1. Nb,N-codoped polar orthorhombic Hf0.5Zr0.5O2 (Pca2₁) with Nb on 12.5% of cation sites and N on 6.25% of anion sites, fully relaxed, one Hf14Zr14Nb4O60N4 SQS, uniform switching through the tetragonal P4_2/nmc structure: r²SCAN (remark: the same calculation in r2SCAN+rVV10 missed its lab check; the tetragonal structure is distorted; real films switch at far lower fields) forward-switching intrinsic Ec, from the steepest gradient of the energy–polarization path 11.1 MV/cm, theoretical intrinsic coercivity from the steepest slope of the polarization-reversal path, backward 12.6 MV/cm
2. w-AlN:Sc with Sc at 8.33% of cation sites, σ = 0, Al44Sc4N48 SQS (one configuration), homogeneous P reversal, wurtzite → h-BN-like → inverted wurtzite: r²SCAN+rVV10 (remark: this method missed its lab check; real films switch at far lower fields) forward-switching intrinsic Ec, from the steepest gradient of the energy–polarization path 26.0 MV/cm, theoretical intrinsic coercivity from the steepest slope of the polarization-reversal path, backward 26.1 MV/cm
3. w-ZnO:Mg with Mg at 50% of cation sites, (0001) epitaxial film, biaxial strain of +3%, alloy modelled by one Zn24Mg24O48 SQS, spatially uniform P reversal passing through hexagonal BN-like layers: PBEsol (remark: the same calculation in r2SCAN+rVV10 missed its lab check; real films switch at far lower fields) forward-switching intrinsic Ec, from the steepest gradient of the energy–polarization path 5.7 MV/cm, theoretical intrinsic coercivity from the steepest slope of the polarization-reversal path, backward 5.7 MV/cm
4. ZrO2 (polar orthorhombic Pca2₁) doped with Gd on 6.25% of the cation sublattice and charge-balanced by vacancies on 1.56% of O sites, biaxially strained (+1%) (111) film, single Zr30Gd2O63 SQS, coherent polarization reversal through the tetragonal structure: PBEsol (remark: the same calculation in r2SCAN+rVV10 missed its lab check; the tetragonal structure is distorted; real films switch at far lower fields) forward-switching intrinsic Ec, from the steepest gradient of the energy–polarization path 7.6 MV/cm, theoretical intrinsic coercivity from the steepest slope of the polarization-reversal path, backward 5.4 MV/cm
5. HfO2 (polar orthorhombic, Pca2_1) co-doped with Gd on 12.5% and Ti on 6.25% of cation sites, with charge-compensating vacancies on 3.12% of the O sublattice, stress-free boundary conditions, one quasirandom Hf26Gd4Ti2O62 simulation cell, whole-cell polarization switching that swaps polar and spacer layers: LDA (remark: the same calculation in r2SCAN+rVV10 missed its lab check; the polar phase is strongly distorted; real films switch at far lower fields) forward-switching intrinsic Ec, from the steepest gradient of the energy–polarization path 16.7 MV/cm, theoretical intrinsic coercivity from the steepest slope of the polarization-reversal path, backward 2.4 MV/cm
6. w-GaN:B with B at 8.33% of cation sites, (0001) epitaxial film, biaxial strain of +1%, alloy modelled by one Ga44B4N48 SQS, spatially uniform P reversal passing through hexagonal BN-like layers: PBEsol (remark: the same calculation in r2SCAN+rVV10 missed its lab check; real films switch at far lower fields) forward-switching intrinsic Ec, from the steepest gradient of the energy–polarization path 36.7 MV/cm, theoretical intrinsic coercivity from the steepest slope of the polarization-reversal path, backward 37.2 MV/cm
7. ZrO2 (polar orthorhombic Pca2₁) doped with Y on 6.25% of the cation sublattice and charge-balanced by vacancies on 1.56% of O sites, biaxially strained (-1%) (111) film, single Zr30Y2O63 SQS, coherent polarization reversal by exchange of the polar and nonpolar spacer layers: r²SCAN+rVV10 (remark: this method missed its lab check; real films switch at far lower fields) forward-switching intrinsic Ec, from the steepest gradient of the energy–polarization path 7.2 MV/cm, theoretical intrinsic coercivity from the steepest slope of the polarization-reversal path, backward 5.4 MV/cm
8. Hf0.5Zr0.5O2 (polar orthorhombic, Pca2_1) co-doped with Y on 3.12% and Ga on 3.12% of cation sites, with charge-compensating vacancies on 1.56% of the O sublattice, fully relaxed, one Hf15Zr15YGaO63 SQS, uniform switching through the tetragonal P4_2/nmc structure: PBEsol (remark: the same calculation in r2SCAN+rVV10 missed its lab check; real films switch at far lower fields) forward-switching intrinsic Ec, from the steepest gradient of the energy–polarization path 9.1 MV/cm, theoretical intrinsic coercivity from the steepest slope of the polarization-reversal path, backward 6.2 MV/cm
9. w-Al0.67Sc0.33N:La with La at 12.5% of cation sites, σ = 0, Al26Sc16La6N48 SQS (one configuration), homogeneous P reversal, wurtzite → h-BN-like → inverted wurtzite: r²SCAN (remark: the same calculation in r2SCAN+rVV10 missed its lab check; real films switch at far lower fields) forward-switching intrinsic Ec, from the steepest gradient of the energy–polarization path 21.6 MV/cm, theoretical intrinsic coercivity from the steepest slope of the polarization-reversal path, backward 25.3 MV/cm
10. Hf0.5Zr0.5O2 (polar orthorhombic Pca2₁) doped with Y on 6.25% of the cation sublattice and charge-balanced by vacancies on 1.56% of O sites, biaxially strained (0%) (001) film, single Hf15Zr15Y2O63 SQS, coherent polarization reversal through the tetragonal structure: r²SCAN+rVV10 (remark: this method missed its lab check; real films switch at far lower fields) forward-switching intrinsic Ec, from the steepest gradient of the energy–polarization path 10.7 MV/cm, theoretical intrinsic coercivity from the steepest slope of the polarization-reversal path, backward 8.0 MV/cm
11. HfO2 (polar orthorhombic Pca2₁) doped with Ba on 3.12% of the cation sublattice and charge-balanced by vacancies on 1.56% of O sites, biaxially strained (-2%) (001) film, single Hf31BaO63 SQS, coherent polarization reversal by exchange of the polar and nonpolar spacer layers: PBEsol (remark: the same calculation in r2SCAN+rVV10 missed its lab check; real films switch at far lower fields) forward-switching intrinsic Ec, from the steepest gradient of the energy–polarization path 16.2 MV/cm, theoretical intrinsic coercivity from the steepest slope of the polarization-reversal path, backward 14.4 MV/cm
12. polar orthorhombic (Pca21) Hf0.5Zr0.5O2 with Sb on 12.5% of the cation sites and compensating vacancies on 3.12% of the O sites, stress-free, one quasi-random Hf14Zr14Sb4O62 cell, uniform polarization reversal with oxygen crossing the cation planes, through Pbcm: r²SCAN (remark: the same calculation in r2SCAN+rVV10 missed its lab check; real films switch at far lower fields) forward-switching intrinsic Ec, from the steepest gradient of the energy–polarization path 17.8 MV/cm, theoretical intrinsic coercivity from the steepest slope of the polarization-reversal path, backward 14.5 MV/cm